Calculations on rhodium on the germanium site (Rh_{Ge}) in argutite (germanium(IV) oxide) (charge 0, spin 1/2, about D2h symmetry) with DD-PBE0 on HSE06 geometries yield a N↑ − N↓ summed over all Ge atoms of -0.01 electrons, a N↑ − N↓ summed over all O atoms of 0.31 electrons and a N↑ − N↓ summed over all Rh atoms of 0.69 electrons.
Calculations on the hydrogen–vacancy complex (Hᵢ–Vac_{Ge}) in α-germanium (measured cell parameters, net charge 0, electron spin 1/2, defect symmetry close to Cs) with HSE06 (remark: probably depends on the cell's size; sensitive to the k-mesh) yield a N↑ − N↓ summed over all Ge atoms of 0.96 electrons and a N↑ − N↓ summed over all H atoms of 0.03 electrons.
Calculations on the hydrogen–germanium complex (Hᵢ–Ge_{La}) in hexagonal lanthanum sesquioxide (Q = +1, S = 1/2, point group ~Cs) with PBEsol on HSE06 geometries (remark: this charge is never the stable one) yield a N↑ − N↓ summed over all Ge atoms of 0.31 electrons, a N↑ − N↓ summed over all H atoms of 0.10 electrons, a N↑ − N↓ summed over all La atoms of 0.09 electrons and a N↑ − N↓ summed over all O atoms of 0.51 electrons.
With PBEsol on HSE06 geometries, we obtain for the hafnium–germanium complex (Hf_{Zr}–Ge_{Zr}) in monoclinic zirconium(IV) oxide [P2₁/c] (+1 charge state, S = 1/2, symmetry close to C1) a N↑ − N↓ summed over all Ge atoms of 0.00 electrons, a N↑ − N↓ summed over all Hf atoms of -0.01 electrons, a N↑ − N↓ summed over all O atoms of 1.03 electrons and a N↑ − N↓ summed over all Zr atoms of -0.01 electrons.